Calculated properties

Sn–O bond cleavage in Sn(CH3)(OH)2-OSn(OH)2CH3 (tin-oxo photoresist cluster model) by HBr in aqueous solution, pathway with the new ligand coordinating to the metal first, 3 additional explicit waters, preformed etchant complex at 1 mol/L by ωB97M-V/SMD//B3LYP-D4 (remark: this method missed its lab check; includes the metal's uptake of water; the metal may hold too few waters; forms with a further bridge, which can be much lower, were left out) => Gibbs energy of the reactant complex relative to the separated reactants (25 °C) -40.1 kJ/mol, Gibbs energy of the first transition state relative to the separated reactants (Sn-Br forms, 25 °C) -22.3 kJ/mol, Gibbs energy of the intermediate relative to the separated reactants (with the bond whole and a new group other than water on the metal, 25 °C) -63.9 kJ/mol, Gibbs energy of the product complex relative to the separated reactants (25 °C) -40.0 kJ/mol
aqueous cleavage of the Si-O bond of Si(OH)2-O in the ring Si(OH)2O(Si(OH)2O)2 (a cluster model of strained SiO2) by F⁻, associative pathway, 3 additional explicit waters, etchant concentration 1 mol/L by ωB97M-V/SMD//B3LYP-D4 (remark: this method missed its lab check) => Gibbs energy of the reactant complex relative to the separated reactants (25 °C) -12.2 kJ/mol, Gibbs energy of the first transition state relative to the separated reactants (Si-F forms, 25 °C) 25.3 kJ/mol, Gibbs energy of the intermediate relative to the separated reactants (adduct, 25 °C) 1.7 kJ/mol, Gibbs energy of the second transition state relative to the separated reactants (Si-O breaks, 25 °C) 38.1 kJ/mol, Gibbs energy of the product complex relative to the separated reactants (25 °C) 12.6 kJ/mol
Si–N bond cleavage in the silicon nitride cluster model Si(OH)3-N(SiH3)2 by two HF molecules in aqueous solution, microsolvated by 3 additional H2O, c(preassociated etchant) = 1 mol/L, associative path by r2SCAN-D4/SMD//B3LYP-D4 (remark: this method missed its lab check) => Gibbs energy of the reactant complex relative to the separated reactants (25 °C) 20.2 kJ/mol, Gibbs energy of the first transition state relative to the separated reactants (Si-F forms, 25 °C) 61.3 kJ/mol, Gibbs energy of the first intermediate relative to the separated reactants (adduct, 25 °C) 31.4 kJ/mol, Gibbs energy of the second intermediate relative to the separated reactants (adduct, 25 °C) 22.2 kJ/mol, Gibbs energy of the third transition state relative to the separated reactants (H transfer, 25 °C) 46.6 kJ/mol, Gibbs energy of the third intermediate relative to the separated reactants (adduct, 25 °C) 33.7 kJ/mol
wet-etch step in which aqueous HF and H3O⁺ together break the Ge-O bond of the SiGe oxide model Ge(OH)2F-OSiH3, microsolvated by 3 additional H2O, c(preassociated etchant) = 1 mol/L, associative path by ωB97M-V/C-PCM//B3LYP-D4 (remark: this method missed its lab check) => Gibbs energy of the reactant complex relative to the separated reactants (25 °C) 44.4 kJ/mol, Gibbs energy of the first intermediate relative to the separated reactants (adduct, 25 °C) 31.5 kJ/mol, Gibbs energy of the second intermediate relative to the separated reactants (adduct, 25 °C) -0.6 kJ/mol, Gibbs energy of the third transition state relative to the separated reactants (Ge-O forms and H transfer, 25 °C) 33.4 kJ/mol, Gibbs energy of the third intermediate relative to the separated reactants (adduct, 25 °C) -5.9 kJ/mol, Gibbs energy of the fourth transition state relative to the separated reactants (2 H transfers, 25 °C) 6.6 kJ/mol
hydrolytic cleavage of the silicon–germanium bond of the SiGe model compound SiH(GeH3)(SiH3)-GeH3 by H2O in an aqueous medium, microsolvated by 3 additional waters, in pure water, associative channel by ωB97M-V/C-PCM//B3LYP-D4 (remark: this method missed its lab check) => Gibbs energy of the reactant complex relative to the separated reactants (25 °C) 32.9 kJ/mol, Gibbs energy of the first intermediate relative to the separated reactants (adduct, 25 °C) 128.2 kJ/mol, Gibbs energy of the second intermediate relative to the separated reactants (with the bond broken and a new group on the center, 25 °C) 127.7 kJ/mol, Gibbs energy of the third transition state relative to the separated reactants (2 H transfers, 25 °C) 125.7 kJ/mol, Gibbs energy of the product complex relative to the separated reactants (25 °C) -10.9 kJ/mol
Si-Ge bond breaking by HF(aq) in SiGe modeled as a SiH2(OH)-GeH3 cluster, associative pathway, 3 additional explicit waters, etchant concentration 1 mol/L by ωB97M-V/C-PCM//B3LYP-D4 (remark: this method missed its lab check) => Gibbs energy of the reactant complex relative to the separated reactants (25 °C) 23.2 kJ/mol, Gibbs energy of the first intermediate relative to the separated reactants (adduct, 25 °C) 63.6 kJ/mol, Gibbs energy of the second transition state relative to the separated reactants (Si-Ge breaks, 25 °C) 69.6 kJ/mol, Gibbs energy of the second intermediate relative to the separated reactants (with the bond broken and a new group on the center, 25 °C) 60.6 kJ/mol, Gibbs energy of the product complex relative to the separated reactants (25 °C) -87.3 kJ/mol
Ta–O bond cleavage in TaO(OH)2-OTaO(OH)2 (Ta2O5 cluster model) by two HF molecules in aqueous solution, pathway with the new ligand coordinating to the metal first, 3 additional explicit waters, preformed etchant complex at 1 mol/L by ωB97M-V/C-PCM//B3LYP-D4 (remark: this method missed its lab check; includes the metal's uptake of water; the metal may hold too few waters; forms with a further bridge, which can be much lower, were left out) => Gibbs energy of the reactant complex relative to the separated reactants (25 °C) -123.7 kJ/mol, Gibbs energy of the first transition state relative to the separated reactants (Ta-F forms and H transfer, 25 °C) -103.0 kJ/mol, Gibbs energy of the first intermediate relative to the separated reactants (with the bond whole and a new group other than water on the metal, 25 °C) -188.4 kJ/mol, Gibbs energy of the second transition state relative to the separated reactants (Ta-F forms, 25 °C) -126.0 kJ/mol, Gibbs energy of the second intermediate relative to the separated reactants (with the bond whole and a new group other than water on the metal, 25 °C) -145.1 kJ/mol, Gibbs energy of the third intermediate relative to the separated reactants (with the bond whole and a new group other than water on the metal, 25 °C) -228.9 kJ/mol
hydrolysis of Si(OSiH3)2(OH)–OSiH3 (a cluster mimicking SiO2) at the Si–O bond promoted by H3PO4(aq), associative pathway, 3 additional explicit waters, etchant concentration 1 mol/L by LC-ωPBE-D3(BJ)/SMD//B3LYP-D4 (remark: this method missed its lab check) => Gibbs energy of the reactant complex relative to the separated reactants (25 °C) 31.7 kJ/mol, Gibbs energy of the first transition state relative to the separated reactants (Si-O forms, 25 °C) 58.2 kJ/mol, Gibbs energy of the intermediate relative to the separated reactants (adduct, 25 °C) 56.2 kJ/mol, Gibbs energy of the second transition state relative to the separated reactants (Si-O breaks and 2 H transfers, 25 °C) 66.3 kJ/mol, Gibbs energy of the product complex relative to the separated reactants (25 °C) 25.8 kJ/mol
aqueous cleavage of the Si-O bond of Si(OH)2-O in the ring Si(OH)2O(Si(OH)2O)2 (a cluster model of strained SiO2) by water (helped by H3PO4), associative pathway, 3 additional explicit waters, etchant concentration 1 mol/L by LC-ωPBE-D3(BJ)/SMD//B3LYP-D4 (remark: this method missed its lab check) => Gibbs energy of the reactant complex relative to the separated reactants (25 °C) 12.7 kJ/mol, Gibbs energy of the first transition state relative to the separated reactants (Si-O forms, 25 °C) 37.3 kJ/mol, Gibbs energy of the intermediate relative to the separated reactants (adduct, 25 °C) 34.9 kJ/mol, Gibbs energy of the second transition state relative to the separated reactants (Si-O breaks and 3 H transfers, 25 °C) 68.0 kJ/mol, Gibbs energy of the product complex relative to the separated reactants (25 °C) 26.9 kJ/mol
the aqueous cleavage of the Ge-Ge bond of Ge(GeH3)(OH)2-GeH3 (a cluster model of germanium) by H2F3⁻, 3 further explicit waters, etchant at 1 mol/L, associative path by PBE0-D3(BJ)/SMD//B3LYP-D4 (remark: this method missed its lab check) => Gibbs energy of the reactant complex relative to the separated reactants (25 °C) 22.1 kJ/mol, Gibbs energy of the first transition state relative to the separated reactants (Ge-F forms, 25 °C) 54.1 kJ/mol, Gibbs energy of the first intermediate relative to the separated reactants (adduct, 25 °C) 48.0 kJ/mol, Gibbs energy of the second transition state relative to the separated reactants (Ge-Ge breaks, 25 °C) 118.0 kJ/mol, Gibbs energy of the second intermediate relative to the separated reactants (with the bond broken and a new group on the center, 25 °C) 110.4 kJ/mol, Gibbs energy of the third transition state relative to the separated reactants (2 H transfers, 25 °C) 115.9 kJ/mol
the aqueous cleavage of the Si-O bond of Si(OH)3-OSi(OH)3 (a cluster model of SiO2) by F⁻, 1 further explicit water, etchant at 1 mol/L, associative path by ωB97M-V/SMD//B3LYP-D4 (remark: this method missed its lab check; with so few waters the separated reactants lie too high, so the etchant seems too reactive) => Gibbs energy of the reactant complex relative to the separated reactants (25 °C) -37.7 kJ/mol, Gibbs energy of the first transition state relative to the separated reactants (Si-F forms, 25 °C) -11.5 kJ/mol, Gibbs energy of the intermediate relative to the separated reactants (adduct, 25 °C) -26.3 kJ/mol, Gibbs energy of the second transition state relative to the separated reactants (Si-O breaks, 25 °C) 9.7 kJ/mol, Gibbs energy of the product complex relative to the separated reactants (25 °C) -11.0 kJ/mol
In-O cleavage by H3PO4(aq) in a model of In silicate (cluster: [In(OH)3-OSi(OH)3]⁻), microsolvated by 3 extra waters, 1 mol/L etchant, metal binds the entering ligand first by LC-ωPBE-D3(BJ)/SMD//B3LYP-D4 (remark: this method missed its lab check; includes the metal's uptake of water; the metal may hold too few waters; forms with a further bridge, which can be much lower, were left out) => Gibbs energy of the reactant complex relative to the separated reactants (25 °C) -53.2 kJ/mol, Gibbs energy of the first intermediate relative to the separated reactants (with the bond whole and a new group other than water on the metal, 25 °C) -65.1 kJ/mol, Gibbs energy of the second transition state relative to the separated reactants (H transfer, 25 °C) -51.5 kJ/mol, Gibbs energy of the second intermediate relative to the separated reactants (with the bond whole and a new group other than water on the metal, 25 °C) -54.0 kJ/mol, Gibbs energy of the third transition state relative to the separated reactants (In-O breaks, 25 °C) -31.3 kJ/mol, Gibbs energy of the product complex relative to the separated reactants (25 °C) -42.4 kJ/mol
aqueous Si–Br bond breaking by H2O with HF as promoter in Si(SiH3)3–Br (cluster model for Si following halogen-based etching), associative pathway, 3 additional explicit waters, etchant concentration 1 mol/L by r2SCAN-D4/SMD//B3LYP-D4 (remark: this method missed its lab check) => Gibbs energy of the reactant complex relative to the separated reactants (25 °C) 31.3 kJ/mol, Gibbs energy of the intermediate relative to the separated reactants (adduct, 25 °C) 29.8 kJ/mol, Gibbs energy of the product complex relative to the separated reactants (25 °C) 5.1 kJ/mol
the aqueous cleavage of the Si-H bond of Si(GeH3)(OH)2-H (a cluster model of SiGe) by HF, 3 further explicit waters, etchant at 1 mol/L, associative path by ωB97M-V/C-PCM//B3LYP-D4 (remark: this method missed its lab check) => Gibbs energy of the reactant complex relative to the separated reactants (25 °C) 24.0 kJ/mol, Gibbs energy of the first transition state relative to the separated reactants (Si-F forms and 2 H transfers, 25 °C) 62.2 kJ/mol, Gibbs energy of the intermediate relative to the separated reactants (adduct, 25 °C) 53.5 kJ/mol, Gibbs energy of the second transition state relative to the separated reactants (Si-H breaks and H transfer, 25 °C) 68.7 kJ/mol, Gibbs energy of the product complex relative to the separated reactants (25 °C) -94.6 kJ/mol
hydrolysis of the Si–Si bond in the SiGe cluster model SiH(GeH3)2-SiH3 in aqueous solution, adduct-free direct route in pure H₂O, 3 explicit waters in addition to the reactants by ωB97M-V/SMD//B3LYP-D4 (remark: this method missed its lab check) => Gibbs energy of the reactant complex relative to the separated reactants (25 °C) 19.9 kJ/mol, Gibbs energy of the first transition state relative to the separated reactants (Si-O forms, Si-Si breaks and H transfer, 25 °C) 148.3 kJ/mol, Gibbs energy of the intermediate relative to the separated reactants (with the bond broken and a new group on the center, 25 °C) 130.8 kJ/mol, Gibbs energy of the product complex relative to the separated reactants (25 °C) -39.0 kJ/mol
breaking of the silicon-silicon bond in Si(OH)3-SiH3 (a molecular model of silicon) by liquid water, microsolvated by 4 additional waters, in pure water, associative channel by ωB97M-V/SMD//B3LYP-D4 (remark: this method missed its lab check) => Gibbs energy of the reactant complex relative to the separated reactants (25 °C) 12.5 kJ/mol, Gibbs energy of the intermediate relative to the separated reactants (adduct, 25 °C) 52.4 kJ/mol, Gibbs energy of the second transition state relative to the separated reactants (Si-Si breaks and 2 H transfers, 25 °C) 92.8 kJ/mol, Gibbs energy of the product complex relative to the separated reactants (25 °C) -98.6 kJ/mol
the aqueous cleavage of the Si-O bond of SiH2(SiH3)-OH (a cluster model of silicon) by HF, 3 further explicit waters, etchant at 1 mol/L, associative path by PBE0-D3(BJ)/SMD//B3LYP-D4 (remark: this method missed its lab check) => Gibbs energy of the reactant complex relative to the separated reactants (25 °C) 15.3 kJ/mol, Gibbs energy of the first intermediate relative to the separated reactants (adduct, 25 °C) 53.8 kJ/mol, Gibbs energy of the second intermediate relative to the separated reactants (adduct, 25 °C) 13.0 kJ/mol, Gibbs energy of the product complex relative to the separated reactants (25 °C) 13.2 kJ/mol
the aqueous cleavage of the Si-H bond of Si(OSiH3)3-H (a cluster model of silicon's native oxide) by NH3, 3 further explicit waters, etchant at 1 mol/L, associative path by ωB97M-V/SMD//B3LYP-D4 (remark: this method missed its lab check) => Gibbs energy of the reactant complex relative to the separated reactants (25 °C) 38.5 kJ/mol, Gibbs energy of the first transition state relative to the separated reactants (Si-N forms and Si-O forms, 25 °C) 83.3 kJ/mol, Gibbs energy of the intermediate relative to the separated reactants (adduct, 25 °C) 70.2 kJ/mol, Gibbs energy of the second transition state relative to the separated reactants (Si-H breaks and 3 H transfers, 25 °C) 133.0 kJ/mol, Gibbs energy of the product complex relative to the separated reactants (25 °C) -37.4 kJ/mol
cleavage of the Si–O bond in Si(OH)F2-OH by aqueous HF2⁻, associative pathway, 3 additional explicit waters, etchant concentration 1 mol/L by r2SCAN-D4/SMD//B3LYP-D4 (remark: this method missed its lab check) => Gibbs energy of the reactant complex relative to the separated reactants (25 °C) -6.7 kJ/mol, Gibbs energy of the first transition state relative to the separated reactants (Si-F forms, 25 °C) 11.6 kJ/mol, Gibbs energy of the first intermediate relative to the separated reactants (adduct, 25 °C) -13.0 kJ/mol, Gibbs energy of the second transition state relative to the separated reactants (Si-O forms and H transfer, 25 °C) 20.8 kJ/mol, Gibbs energy of the second intermediate relative to the separated reactants (adduct, 25 °C) 7.8 kJ/mol, Gibbs energy of the third transition state relative to the separated reactants (Si-O breaks and H transfer, 25 °C) 20.8 kJ/mol
SiON wet-etch step in which HF2⁻ cleaves the Si-O bond of the model cluster SiF3-OSi(NH2)3 in water, associative pathway, 3 additional explicit waters, etchant concentration 1 mol/L by r2SCAN-D4/SMD//B3LYP-D4 (remark: this method missed its lab check) => Gibbs energy of the reactant complex relative to the separated reactants (25 °C) 13.0 kJ/mol, Gibbs energy of the first intermediate relative to the separated reactants (adduct, 25 °C) -34.7 kJ/mol, Gibbs energy of the second transition state relative to the separated reactants (Si-F forms, 25 °C) -6.5 kJ/mol, Gibbs energy of the second intermediate relative to the separated reactants (adduct, 25 °C) -43.9 kJ/mol, Gibbs energy of the third transition state relative to the separated reactants (3 H transfers, 25 °C) -27.7 kJ/mol, Gibbs energy of the third intermediate relative to the separated reactants (adduct, 25 °C) -48.3 kJ/mol
the aqueous oxidation of the Si-Ge bond of Si(GeH3)(OH)2-GeH3 (a cluster model of SiGe) by H2O2 with H3O⁺, 3 further explicit waters, etchant at 1 mol/L, its parts already together, multistep oxidation by ωB97M-V/C-PCM//B3LYP-D4 (remark: this method missed its lab check) => Gibbs energy of the reactant complex relative to the separated reactants (25 °C) 7.6 kJ/mol, Gibbs energy of the first transition state relative to the separated reactants (Si-O forms and 2 H transfers, 25 °C) 51.5 kJ/mol, Gibbs energy of the intermediate relative to the separated reactants (adduct, 25 °C) 49.4 kJ/mol, Gibbs energy of the second transition state relative to the separated reactants (Ge-O forms, Si-Ge breaks, O-O breaks and H transfer, 25 °C) 69.1 kJ/mol, Gibbs energy of the product complex relative to the separated reactants (25 °C) -472.5 kJ/mol
the aqueous oxidation of the Si-Ge bond of Si(GeH3)(OH)2-GeH3 (a cluster model of SiGe) by ClO⁻, 3 further explicit waters, etchant at 1 mol/L, multistep oxidation by r2SCAN-D4/SMD//B3LYP-D4 (remark: this method missed its lab check) => Gibbs energy of the reactant complex relative to the separated reactants (25 °C) 6.7 kJ/mol, Gibbs energy of the intermediate relative to the separated reactants (adduct, 25 °C) 20.6 kJ/mol, Gibbs energy of the second transition state relative to the separated reactants (Ge-O forms, Si-Ge breaks and O-Cl breaks, 25 °C) 17.0 kJ/mol, Gibbs energy of the product complex relative to the separated reactants (25 °C) -433.7 kJ/mol
Si-N bond scission by aqueous HF in Si(OH)2F-NHSiH3 (a model cluster for Si3N4), associative pathway, 3 additional explicit waters, etchant concentration 1 mol/L by LC-ωPBE-D3(BJ)/SMD//B3LYP-D4 (remark: this method missed its lab check) => Gibbs energy of the reactant complex relative to the separated reactants (25 °C) 17.5 kJ/mol, Gibbs energy of the first transition state relative to the separated reactants (Si-F forms and 2 H transfers, 25 °C) 41.7 kJ/mol, Gibbs energy of the first intermediate relative to the separated reactants (adduct, 25 °C) 21.7 kJ/mol, Gibbs energy of the second transition state relative to the separated reactants (H transfer, 25 °C) 21.4 kJ/mol, Gibbs energy of the second intermediate relative to the separated reactants (adduct, 25 °C) -14.3 kJ/mol, Gibbs energy of the third transition state relative to the separated reactants (Si-N breaks, 25 °C) 0.8 kJ/mol
the aqueous cleavage of the Ge-O bond of Ge(OH)3-OSiH3 (a cluster model of SiGe's oxide) by HF2⁻, 3 further explicit waters, etchant at 1 mol/L, associative path by ωB97M-V/C-PCM//B3LYP-D4 (remark: this method missed its lab check) => Gibbs energy of the reactant complex relative to the separated reactants (25 °C) 6.3 kJ/mol, Gibbs energy of the first transition state relative to the separated reactants (Ge-F forms, 25 °C) 19.7 kJ/mol, Gibbs energy of the intermediate relative to the separated reactants (adduct, 25 °C) 3.1 kJ/mol, Gibbs energy of the second transition state relative to the separated reactants (Ge-O breaks and H transfer, 25 °C) 28.6 kJ/mol, Gibbs energy of the product complex relative to the separated reactants (25 °C) -13.0 kJ/mol
aqueous oxidation of the Si-H bond of Si(BH3⁻)(SiH3)(OH)-H (a cluster model of silicon with boron) by H2O2, extra explicit H2O: 3, etchant: 1 mol/L, mechanism: one-step oxidation by DLPNO-CCSD(T)/CBS//B3LYP-D4 plus ωB97M-V/SMD solvation (remark: this method missed its lab check) => Gibbs energy of the reactant complex relative to the separated reactants (25 °C) 27.5 kJ/mol, Gibbs energy of the transition state relative to the separated reactants (Si-O forms, H-O forms, Si-H breaks, O-O breaks and 4 H transfers, 25 °C) 126.5 kJ/mol, Gibbs energy of the product complex relative to the separated reactants (25 °C) -426.1 kJ/mol
the aqueous cleavage of the Si-O bond of Si(C(CH3)3)(OH)2-OSiH3 (a cluster model of a low-k film or a silane's monolayer) by F⁻, 3 further explicit waters, etchant at 1 mol/L, associative path by LC-ωPBE-D3(BJ)/SMD//B3LYP-D4 (remark: this method missed its lab check) => Gibbs energy of the reactant complex relative to the separated reactants (25 °C) 24.9 kJ/mol, Gibbs energy of the first transition state relative to the separated reactants (Si-F forms, 25 °C) 78.5 kJ/mol, Gibbs energy of the intermediate relative to the separated reactants (adduct, 25 °C) 59.9 kJ/mol, Gibbs energy of the second transition state relative to the separated reactants (Si-O breaks, 25 °C) 96.8 kJ/mol, Gibbs energy of the product complex relative to the separated reactants (25 °C) 45.2 kJ/mol
the aqueous cleavage of the Si-N bond of Si(NHSiH3)2(NH2)-NH2 (a cluster model of silicon nitride) by water, 3 further explicit waters, in pure water, associative path by ωB97M-V/C-PCM//B3LYP-D4 (remark: this method missed its lab check) => Gibbs energy of the reactant complex relative to the separated reactants (25 °C) 19.5 kJ/mol, Gibbs energy of the first transition state relative to the separated reactants (Si-O forms, 25 °C) 85.0 kJ/mol, Gibbs energy of the intermediate relative to the separated reactants (adduct, 25 °C) -3.3 kJ/mol, Gibbs energy of the second transition state relative to the separated reactants (Si-N breaks, 25 °C) -1.6 kJ/mol, Gibbs energy of the product complex relative to the separated reactants (25 °C) -36.0 kJ/mol
aqueous cleavage of the Si-O bond of SiF2-O in the ring SiF2O(SiH2O)2 (a cluster model of strained SiO2) by water, microsolvated by 3 additional waters, in pure water, associative channel by PBE0-D3(BJ)/SMD//B3LYP-D4 (remark: this method missed its lab check) => Gibbs energy of the reactant complex relative to the separated reactants (25 °C) 19.9 kJ/mol, Gibbs energy of the first transition state relative to the separated reactants (Si-O forms, 25 °C) 40.0 kJ/mol, Gibbs energy of the first intermediate relative to the separated reactants (adduct, 25 °C) 32.7 kJ/mol, Gibbs energy of the second transition state relative to the separated reactants (H transfer, 25 °C) 29.3 kJ/mol, Gibbs energy of the second intermediate relative to the separated reactants (adduct, 25 °C) 27.4 kJ/mol, Gibbs energy of the third transition state relative to the separated reactants (Si-O breaks and H transfer, 25 °C) 32.5 kJ/mol
the aqueous cleavage of the Ge-Si bond of GeH2(SiH3)-SiH3 (a cluster model of SiGe) by HCl, 3 further explicit waters, etchant at 1 mol/L, its parts already together, direct path with no adduct by PBE0-D3(BJ)/SMD//B3LYP-D4 (remark: this method missed its lab check) => Gibbs energy of the reactant complex relative to the separated reactants (25 °C) 29.8 kJ/mol, Gibbs energy of the transition state relative to the separated reactants (Ge-Cl forms, Ge-Si breaks and H transfer, 25 °C) 151.7 kJ/mol, Gibbs energy of the product complex relative to the separated reactants (25 °C) 21.2 kJ/mol
HF2⁻-mediated Si–O bond breaking with NH4⁺ participation in the SiO2 model compound Si(OH)F2-OSiH3 in water, microsolvated by 3 additional H2O, c(preassociated etchant) = 1 mol/L, associative path by r2SCAN-D4/SMD//B3LYP-D4 (remark: this method missed its lab check) => Gibbs energy of the reactant complex relative to the separated reactants (25 °C) 12.9 kJ/mol, Gibbs energy of the first transition state relative to the separated reactants (Si-F forms, 25 °C) 22.0 kJ/mol, Gibbs energy of the first intermediate relative to the separated reactants (adduct, 25 °C) -10.8 kJ/mol, Gibbs energy of the second transition state relative to the separated reactants (Si-F forms and 3 H transfers, 25 °C) 26.0 kJ/mol, Gibbs energy of the second intermediate relative to the separated reactants (adduct, 25 °C) -23.8 kJ/mol, Gibbs energy of the third intermediate relative to the separated reactants (adduct, 25 °C) 3.2 kJ/mol
In-N bond breaking by HCl(aq) in InN modeled as an InCl2(H2O)-NH2 cluster, pathway with the new ligand coordinating to the metal first, 3 additional explicit waters, preformed etchant complex at 1 mol/L by r2SCAN-D4/SMD//B3LYP-D4 (remark: this method missed its lab check; includes the metal's uptake of water; the metal may hold too few waters) => Gibbs energy of the reactant complex relative to the separated reactants (25 °C) -56.4 kJ/mol, Gibbs energy of the first transition state relative to the separated reactants (In-Cl forms, 25 °C) -28.5 kJ/mol, Gibbs energy of the intermediate relative to the separated reactants (with the bond whole and a new group other than water on the metal, 25 °C) -60.7 kJ/mol, Gibbs energy of the second transition state relative to the separated reactants (In-N breaks, 25 °C) -12.0 kJ/mol, Gibbs energy of the product complex relative to the separated reactants (25 °C) -47.3 kJ/mol
Al-O bond breaking by HCl(aq) in Al2O3 modeled as an Al(OH)F(H2O)-OAl(OH)2(H2O) cluster, pathway with the new ligand coordinating to the metal first, 3 additional explicit waters, preformed etchant complex at 1 mol/L by r2SCAN-D4/SMD//B3LYP-D4 (remark: this method missed its lab check; includes the metal's uptake of water; the metal may hold too few waters; forms with a further bridge, which can be much lower, were left out) => Gibbs energy of the reactant complex relative to the separated reactants (25 °C) -67.5 kJ/mol, Gibbs energy of the first transition state relative to the separated reactants (Al-Cl forms, 25 °C) -23.3 kJ/mol, Gibbs energy of the intermediate relative to the separated reactants (with the bond whole and a new group other than water on the metal, 25 °C) -52.3 kJ/mol, Gibbs energy of the second transition state relative to the separated reactants (Al-O breaks, 25 °C) 3.9 kJ/mol, Gibbs energy of the product complex relative to the separated reactants (25 °C) -34.7 kJ/mol